Computed values

YScTa2O8 (space group P2), biaxial ε∥ = +1.6%, (001) plane by HSEsol => theoretical direct band gap 5.720 eV